{"compound": "NiSi (nickel silicide)", "space_group": "Pnma, No. 62", "system": "As-C pair (As on Si's site and C off-centre on a vacant Ni site), MnP-type, supercell with 96 lattice sites", "method": "PBEsol on rescaled r²SCAN geometries", "remark": "not checked against measurements; may include binding to the vacancy beside C; the interaction reaches far, so further shells and periodic images may matter", "binding energy (of the most stable configuration found, positive if they attract) [eV]": 0.254}
{"compound": "Cu", "space_group": "Fm-3m", "system": "Rh-F pair (Rh on Cu's site and F on Cu's site), 108-site supercell, 2.97 Å apart, on lattice sites 2.53 Å apart, sharing no host neighbours", "method": "r²SCAN", "remark": "this method missed its lab check on indium's pairs in Cu and Ag", "binding energy (positive if they attract) [eV]": -0.105}